Simulation summary

r²SCAN run on InAgNi4 in F-43m, #216 finished: mean Ni spin moment together with the spin it induces in its surroundings = 0.41 μ_B
r²SCAN run on MnPS3 in R-3, #148 finished: mean Mn spin moment together with the spin it induces in its surroundings = 4.94 μ_B
r²SCAN run on BaInIrO6 in P312 finished: mean Ir spin moment together with the spin it induces in its surroundings = 1.83 μ_B
r²SCAN+U run on BaCr2(P2O7)2 in P-1 finished: mean Cr spin moment together with the spin it induces in its surroundings = 3 μ_B
r²SCAN run on Ni2Ca3O6 in I4/mmm, #139 finished: mean Ni spin moment together with the spin it induces in its surroundings = 0.95 μ_B
r²SCAN run on MnZrV2O6 in P1 finished: mean Mn spin moment together with the spin it induces in its surroundings = 4.88 μ_B
r²SCAN+rVV10 run on C6H4Cl2N2NiS in Pmma, #51 finished: mean Ni spin moment together with the spin it induces in its surroundings = 2 μ_B
r²SCAN run on Ca2FePt3Si4 in P-4m2 finished: mean Fe spin moment together with the spin it induces in its surroundings = 2.35 μ_B
r²SCAN run on Pd3FeLi2O8 in R-3m, #166 finished: mean Fe spin moment together with the spin it induces in its surroundings = 3.99 μ_B
r²SCAN+U run on K2Co(SO4)2·6H2O in P21/c finished: mean Co spin moment together with the spin it induces in its surroundings = 3 μ_B
r²SCAN+rVV10 run on C16H20Cl2FeMnN6O2 in P-1, #2 finished: mean Mn spin moment together with the spin it induces in its surroundings = 5 μ_B
r²SCAN+U+rVV10 run on MoTlH2Cl8 in P-1, #2 finished: mean Mo spin moment together with the spin it induces in its surroundings = 1 μ_B